formula & symmetry & method & result \\
\hline
Sb2Te & P-3m1 & r2SCAN+rVV10 & photon-energy span of the hyperbolic band 0.00 eV; CIELAB chroma C*$_{ab}$ 2; color coordinate L* 88; a* 0.00; CIE b* -1; lowest plasma energy E$_{p}$ over electric-field directions 3.77 eV \\
cubic Ta$_{8}$CN$_{7}$ & Fm$\bar{3}$m & r2SCAN meta-GGA & photon-energy span of the hyperbolic band 0.00 eV; CIELAB chroma C*$_{ab}$ 2; color coordinate L* 94; a* 1; CIE b* 1; lowest plasma energy E$_{p}$ over electric-field directions 7.89 eV \\
rhombohedral Li$_{7}$MgTe$_{2}$ & R3m & r2SCAN+rVV10 & photon-energy span of the hyperbolic band 0.72 eV; CIELAB chroma C*$_{ab}$ 13; color coordinate L* 58; a* 7; CIE b* 11; lowest plasma energy E$_{p}$ over electric-field directions 1.87 eV \\
orthorhombic Tm$_{3}$Mg$_{11}$ & Immm & r2SCAN meta-GGA & photon-energy span of the hyperbolic band 0.00 eV; CIELAB chroma C*$_{ab}$ 1; color coordinate L* 84; a* 0.00; CIE b* 1; lowest plasma energy E$_{p}$ over electric-field directions 3.88 eV \\
tetragonal Y$_{4}$ZnS$_{3}$ & I4/mmm & r2SCAN meta-GGA & photon-energy span of the hyperbolic band 0.00 eV; CIELAB chroma C*$_{ab}$ 7; color coordinate L* 69; a* 4; CIE b* 6; lowest plasma energy E$_{p}$ over electric-field directions 2.42 eV \\
hexagonal Ba$_{3}$ScTe$_{5}$ & P6$_{3}$/mcm & r2SCAN meta-GGA & photon-energy span of the hyperbolic band 1.21 eV; CIELAB chroma C*$_{ab}$ 5; color coordinate L* 59; a* -3; CIE b* -4; lowest plasma energy E$_{p}$ over electric-field directions 0.18 eV \\
tetragonal Al$_{8}$Si & I4/mmm & r2SCAN meta-GGA & photon-energy span of the hyperbolic band 0.00 eV; CIELAB chroma C*$_{ab}$ 1; color coordinate L* 95; a* 0.00; CIE b* -1; lowest plasma energy E$_{p}$ over electric-field directions 10.83 eV \\
Zr2S & P63/mmc & r2SCAN meta-GGA & photon-energy span of the hyperbolic band 0.00 eV; CIELAB chroma C*$_{ab}$ 10; color coordinate L* 76; a* -4; CIE b* 9; lowest plasma energy E$_{p}$ over electric-field directions 2.55 eV \\
monoclinic Np$_{2}$Cr$_{2}$C$_{3}$ & C2/m & r2SCAN meta-GGA & photon-energy span of the hyperbolic band 0.00 eV; CIELAB chroma C*$_{ab}$ 4; color coordinate L* 78; a* 1; CIE b* 4; solar absorptance of a flat surface 44 % \\
Si3C13 & P2 & r2SCAN+rVV10 & photon-energy span of the hyperbolic band 0.43 eV; CIELAB chroma C*$_{ab}$ 9; color coordinate L* 59; a* -5; CIE b* -8; lowest plasma energy E$_{p}$ over electric-field directions 0.86 eV \\
Y3MgN & Pm-3m & r2SCAN meta-GGA & photon-energy span of the hyperbolic band 0.00 eV; CIELAB chroma C*$_{ab}$ 2; color coordinate L* 73; a* -2; CIE b* 0.0; lowest plasma energy E$_{p}$ over electric-field directions 1.79 eV \\
In6Ga & P4/mmm & r2SCAN meta-GGA & photon-energy span of the hyperbolic band 0.00 eV; CIELAB chroma C*$_{ab}$ 0.0; color coordinate L* 95; a* 0.00; CIE b* 0.0; lowest plasma energy E$_{p}$ over electric-field directions 7.40 eV \\